DFT results

According to r2SCAN meta-GGA, the (010) monoclinic Ag2 S6 Sc2 Sn1 surface [C2/m] (16.7 Å film) has a surface energy per unit area of 0.82 J m⁻². At the PET-OMat-S (machine-learned potential) level, the (100) surface of VPt7 [I4/mmm] (7.8 Å film) shows a surface energy per unit area of 2.01 J m⁻².